| formula | system | theory | remark | I-Si bond length in the transition state (breaking bond) [Å] | ν<sub>imag</sub> of the transition state (magnitude, slab frozen) [cm⁻¹] | Q<sub>ads</sub>^TS (Bader, net) [e] | zero-point energy contribution to the forward activation barrier [eV] |
|---|---|---|---|---|---|---|---|
| reaction cyclo[CH(SiI<sub>2</sub>)CHCHCHCH]* → cyclo[CH(SiI)CHCHCHCH]* + I* on Si-terminated HfSi(210) (axes b < c < a) | - | rev-vdW-DF2 | - | 3.18 | 57 | -0.92 | 0.00 |
| dissociation of adsorbed SiH<sub>2</sub>I<sub>2</sub> into adsorbed SiH<sub>2</sub>I and I on the Cl-covered, Si-terminated NiSi<sub>2</sub>(111) surface (7.8 Cl nm⁻²) | slab cell with a surface area of 1.15 nm² | rev-vdW-DF2 | the barrier may be too high, as the path starts above the reactants' lowest state; the surface itself rearranges; the layer rearranges into a higher form than its reference, and a lower one may exist | 2.78 | 32 | -0.02 | -0.01 |
| reaction SiH2I2* → SiH2I* + I* on Si-terminated PtSi(011) (axes b < a < c) precovered with 6.3 I per nm² | slab cell with a surface area of 1.58 nm² | rev-vdW-DF2 | the barrier may be too high, as the path starts above the reactants' lowest state; the layer rearranges into a higher form than its reference, and a lower one may exist | 2.59 | 29 | 0.04 | -0.03 |
| the reaction SiI2* → SiI* + I* on Si-terminated TaSi2(10-12) precovered with 15.7 Si per nm² | 1.53 nm² cell | rev-vdW-DF2 | the barrier may be too high, as the path starts above the reactants' lowest state; counts from the reactant's rearranged layer; the top may be too high, as its layer is in a higher form than the reactant's; the layer is metastable | 3.15 | 61 | -0.40 | -0.02 |